| Formula | Symmetry | System | Method | Remark | Result | expt. |
|---|---|---|---|---|---|---|
| KRuS₃ | R-3m | - | r²SCAN-L | - | formation energy -0.7 eV atom⁻¹ | - |
| Pt₇PdGe₂Si₆ | Pm | neutral V_Pt defect (site 3 of 7), 32-atom cell, μ_i = μ_i(pure element) | r²SCAN+D3(BJ) | - | formation energy 1.5 eV | - |
| Ca₄NAsTe | Cmcm | S_As defect, sublattice concentration 1/4 | HSE06 | - | calculated widest gap in the density of states around E_F 1.633 eV; calculated energy gap between occupied and unoccupied states 0.000 eV | - |
| Ba₂Ti₁₃O₂₂ | Cmce | C_O defect (site 5 of 7), sublattice concentration 1/44 | HSE06 | - | calculated widest gap in the density of states around E_F 0.345 eV; calculated energy gap between occupied and unoccupied states 0.345 eV | - |
| TaIrSi | Pnma | Pb_Ir defect, sublattice concentration 1/8 | LDA | - | average DOS within approximately ±0.4 eV of the Fermi level 0.448 states/eV per atom | - |
| ScPtCu | I4mm | (110) face, 9.5 Å thick film | BEEF-vdW | - | WF 4.1 eV | - |
| V₂S₃ | R-3c | (10-11) face, 4.6 Å thick film | PBEsol | - | WF 5.2 eV | - |
| Ga₉NAs₈ | P31m | neutral Asᵢ defect, cell size N_atoms = 36 | LDA | doubtful | total spin magnetic moment of the cell 0.259 μB; largest local spin magnetic moment μ_spin 0.054 μB | - |
| CuAl2-type FeGe₂ | - | - | r²SCAN | - | average DOS within approximately ±0.4 eV of the Fermi level 0.404 states/eV per atom; spin polarisation of the electronic states near the Fermi level -5.13 %; largest local spin magnetic moment μ_spin 1.993 μB | ordered moment = 1 μB (for Fe, 4.2 K, approximate) |
| CoIrPt4Al8 | C2/m | - | HSE06 | - | average DOS within approximately ±0.4 eV of the Fermi level 0.129 states/eV per atom; ΔE_mix vs. R-3m CoPt₂Al₄ and R-3m IrPt₂Al₄ 3.682 meV per atom | - |
| MgMoN2 | P63/mmc | - | rev-vdW-DF2 | - | calculated widest gap in the density of states around E_F 0.802 eV; calculated energy gap between occupied and unoccupied states 0.802 eV | - |
| SrScPd2Al | I-4m2 | (100) surface, 6.4 Å film | TM | - | WF 3.6 eV | - |
| TaWS₄ | Pmmn | neutral Ta_W defect, 24-atom cell, μ_i = μ_i(pure element) | MACE-MPA-0 (machine-learned potential) | doubtful: it includes the strain energy of another functional's geometry | formation energy -0.7 eV | - |
| KBPO₄F | Cc | neutral V_P defect, 48-atom cell, μ_i = μ_i(pure element) | HSE06 | - | formation energy 12.2 eV | - |
| Y₈FeSb₃Se₄ | R-3m | - | SG4 | - | average DOS within approximately ±0.4 eV of the Fermi level 0.536 states/eV per atom | - |
| UMoC₂ | Pnma | (100) face, 11.2 Å thick film | r²SCAN | - | average nearest-neighbour interatomic distance 2.141 angstrom; slab thickness between the outermost nuclei 10.04 angstrom; smallest interatomic separation 1.951 angstrom | - |
| Ga₃NP₂ | Imm2 | (010) face, 10.9 Å thick film | HSEsol | - | ionization potential (IP) 5.7 eV | - |
| In₃GaAs₄ | Amm2 | - | LDA | doubtful: it includes the strain energy of another functional's geometry | ΔE_mix vs. P42/mnm InAs and P42/mnm GaAs 14.81 meV per atom | - |
| Au₂In₆Sn | P-3m1 | - | PBEsol | without LO-TO splitting | highest phonon wavenumber at q = 0 (without LO–TO splitting) 130 cm-1 | - |
| SrTeO₄ | C2/c | - | r²SCAN | doubtful: it includes the strain energy of another functional's geometry | formation energy -1.9 eV atom⁻¹ | - |
| KLa2MnO5 | Immm | - | r²SCAN+rVV10 | - | formation energy -2.9 eV atom⁻¹ | - |
| Zr₄Co₇Ge₆ | Im-3m | Ir_Co defect (6-fold site), sublattice concentration 1/14 | r²SCAN+SOC | - | average DOS within approximately ±0.4 eV of the Fermi level 0.503 states/eV per atom | - |
| Mn2FeCo2Ni7 | P4mm | Cu substituting for Mn (next to 12 Ni), 1 in 8 | PBEsol | - | average DOS within approximately ±0.4 eV of the Fermi level 1.183 states/eV per atom; spin polarisation of the electronic states near the Fermi level 0.07 %; total spin magnetic moment of the cell 55.83 μB; largest local spin magnetic moment μ_spin 3.030 μB | - |
| NiAu2Sb6 | P-31m | (11-20) surface, 6.8 Å film | optB88-vdW | - | electron affinity 4.9 eV | - |